DFT results

Task: estimate the DFT (r2SCAN) result for TiMo₂V [F4̄3m].
Answer: volume per atom 15.1 Å³ per atom

Q: What does BEEF-vdW give for MoSnS₂Se₂ [Pm]?
A: The mean density of states in a window of roughly ±0.2 eV centred on E_F is 0.346 states/eV per atom.

Task: estimate the DFT-PBEsol result for Fe₄RuIrAl₆ [I4/mmm] (remark: doubtful: the cell and its end members may not have kept one structure).
Answer: formation energy referenced to the P4/mmm phases of Fe₂IrAl₃ and Fe₂RuAl₃ -7.152 meV/atom

Task: estimate the DFT (r2SCAN) result for CuHg₂AlSe₄ [I4̄2m].
Answer: lowest ω_opt(Γ) (< 0 if imaginary) 33.30 cm^-1